the aqueous conversion of [Zn(C2H2O2S)(H2O)4] (octahedral, singlet, ligand bound by 1 carboxyl O and 1 thiol S) to [Zn(C2H2O2S)(H2O)2] (tetrahedral, singlet, ligand bound by 1 carboxyl O and 1 thiol S), balanced by liquid water; ligand, in any protonation state: thioglycolate
functional: LC-ωPBE-D3(BJ)/SMD//B3LYP-D4 with no outer waters
remark: not checked against measurements
ΔG° at 25 °C: -19.2 kJ/mol

aqueous conversion of [Fe(C2H3O2)(H2O)5]²⁺ (octahedral, sextet, ligand bound by 1 carboxyl O) to [Fe(C2H4O2)(OH)(H2O)4]²⁺ (octahedral, sextet, ligand bound by 1 carboxyl O, protonated at carboxyl O), balanced by liquid water; ligand, in any protonation state: acetate
functional: PBE0-D3(BJ)/SMD//B3LYP-D4 with no outer waters
remark: not checked against measurements
ΔG° at 25 °C: 1.0 kJ/mol

aqueous conversion of [Pb(C6H4N3)(H2O)5]⁺ (roughly pentagonal pyramidal, singlet, ligand bound by 1 ring N) to [Pb(C6H4N3)(H2O)4]⁺ (square pyramidal, singlet, ligand bound by 1 ring N), balanced by liquid water; ligand, in any protonation state: benzotriazole
functional: PBE0-D3(BJ)/SMD//B3LYP-D4 with no outer waters
remark: not checked against measurements
ΔG° at 25 °C: -12.6 kJ/mol

aqueous conversion of [Zn(C2O4)2(H2O)]²⁻ (trigonal bipyramidal, singlet, ligand bound by 4 carboxyl O) to [Zn(C2O4)2(H2O)2]²⁻ (octahedral, singlet, ligand bound by 4 carboxyl O), balanced by liquid water; ligand, in any protonation state: oxalate
functional: r2SCAN-D4/SMD//B3LYP-D4 with no outer waters
remark: not checked against measurements
ΔG° at 25 °C: 3.4 kJ/mol